Simulation summary

Q: What does r²SCAN give for RbLuZnO3 in Cmcm?
A: The computed smallest valence-to-conduction band separation at the same k-point is 3.23 eV.

Q: What does HSE06 give for Mn2Zr3S8 in C2/m?
A: The computed smallest valence-to-conduction band separation at the same k-point is 1.32 eV.

Q: What does HSE06 give for Cs2AgGdCl6 in Fm-3m?
A: The computed smallest valence-to-conduction band separation at the same k-point is 5.39 eV.

Task: estimate the HSE06 result for RbLaSiS4 in Pnma.
Answer: computed smallest valence-to-conduction band separation at the same k-point 3.74 eV and computed band gap in the presence of spin-orbit coupling 3.68 eV